First-principles data

| compound | case | functional | remark | result |
|---|---|---|---|---|
| CH$_3$C* on W(110) | slab area 1.14 × 10⁻¹⁴ cm² per cell | rev-vdW-DF2 | - | work function of the adsorbate-covered surface at 10.5 per nm² 3.85 eV; q$_{Bader}$ per adsorbate (average, 10.5 nm⁻²) -0.86 e |
| amorphous In-Zn oxide (In:Zn = 1:3) | Zn atom (with a share of the trapped electrons; neighbours O at 1.92, 1.99 and 2.13 Å; nearest metal Zn at 2.39 Å; 1.83 Å from the defect) at an O vacancy holding one H (charge -1; as H on metal; the missing O was bonded to 1 In and 3 Zn; nearest metals Zn at 1.5 Å, Zn at 1.7 Å, Zn at 1.8 Å, Zn at 2.6 Å and Zn at 2.9 Å) | HSE06 on r2SCAN geometries | such values missed their lab check; a learned potential made the glass; metals trap two of the electrons, and in HSE06 such forms are almost never as stable as charge +1 | C_Q (e²qQ/h) of ⁶⁷Zn 25.1 MHz; EFG asymmetry parameter η 0.67 |
| single Mo adatom on the Mo/Ru(0001) surface alloy with 25% Mo in the top layer | - | RPBE | not checked against measurements; the added element's arrangement is assumed | hopping diffusion barrier E$_{hop}$ along the lowest-barrier direction 0.894 eV |
| (001) face of silicon (2×1 structure, rest of the surface covered with H) | band of the scissor of SiH2 bonded to Cl and Si (one mode per cell) at the reacting site after the step SiH2Cl2(g) → SiH2Cl* + Cl* (at the two atoms of one dimer (bare Si and bare Si)), computational cell 2.4 nm² in area | GGA-PBEsol | the product may have lower forms | ω$_{harm}$ 876 cm⁻¹ |
| isolated Cu adatom on Ta(110) whose top layer contains Si at a fraction of 1/4 | - | r2SCAN+rVV10 | not checked against measurements; the added element's arrangement is assumed | hopping diffusion barrier E$_{hop}$ along the lowest-barrier direction 0.693 eV; adatom–substrate atom exchange barrier 0.729 eV |
| Sc-doped tetragonal (P42/nmc) ZrO$_2$ with Sc on 6.25% of cation sites and compensating vacancies on 1.56% of O sites | Zr$_{30}$Sc$_2$O$_{63}$ SQS supercell, one configuration, matched to the polar phase's (001) plane at 0% biaxial strain, own lowest-energy orientation | r2SCAN+rVV10 | - | mean Born charge of scandium 3.97 e; mean Born charge of zirconium 5.40 e; mean Born charge of oxygen -2.70 e |
| dissociative electron capture by NiS to give Ni + S⁻ in the gas phase | - | r2SCAN-D4//ωB97X-D3(BJ) | not checked against measurements; an electronic state is unsure | thermodynamic threshold energy at 0 K 1.77 eV |
| an adatom of Cl on free-standing monolayer SnS (puckered) | - | HSE06 | such sites, shapes and spins missed their lab check | h_Cl above the outer atomic plane (q = 0) 2.32 Å; Cl Bader charge, charge state 0 -0.62 e; total spin magnetization for charge state -1 0.0 μ_B; d$_{NN}$(Cl–Sn), q = -1 2.50 Å; h_Cl above the outer atomic plane (q = -1) 2.65 Å; Cl Bader charge, charge state -1 -0.72 e |
| Rh(C$_2$H$_4$)$_2$(ads) → Rh(C$_2$H$_4$)(ads) + C$_2$H$_4$(ads) on RhSi(011) with Si termination, MnP structure type, axes b < a < c | - | harmonic transition-state theory on rev-vdW-DF2 | this method missed its lab check on barriers | log10(k$_1$/s⁻¹), forward step, T = 200 °C 4.4; log10(k$_1$/s⁻¹), forward step, T = 300 °C 6.0; log10(k$_1$/s⁻¹), forward step, T = 400 °C 7.2; log10 of the site-normalized backward rate constant in s⁻¹ at unit coverages, 300 °C 6.1 |
| non-crystalline In–Ga–Zn oxide with [In]:[Ga]:[Zn] = 1:3:6 | Ga atom (bonded to 4 O at 1.82 to 1.88 Å), defect-free, melt-quenched sample 1 | r²SCAN | such values missed their lab check; a learned potential made the glass | NQCC C_Q for Ga-71 -11.1 MHz; EFG asymmetry parameter η 0.12 |
| freestanding (101)-oriented rutile TiO$_2$ (P42/mnm) film 6 cation layers thick | 2×1 surface supercell (50 Å²), each surface carrying 2 additional O as peroxo species | r2SCAN+rVV10 | not checked against measurements; the k-mesh can miss a band edge | E$_{vac}$ − E$_{VBM}$ averaged over both surfaces 7.21 eV; electron affinity averaged over both surfaces 5.04 eV; calculated band gap E$_g$ (counting any surface states) 2.2 eV |
| insertion Al(CH$_3$)$_3$(g) + SiH$_2$(g) → Al(SiH$_2$CH$_3$)(CH$_3$)$_2$(g) | - | ωB97X-D3(BJ) | - | Al Hirshfeld charge (product) 0.49 e; Si Hirshfeld charge (product) 0.14 e |